Simulation summary

MS2 predicts that Si2GeC2 [Cm] (remark: doubtful: it includes the strain energy of another functional's geometry) has a mixing energy relative to Ge3C2 and Si3C2 in the Imm2 structure of -26.52 meV atom⁻¹.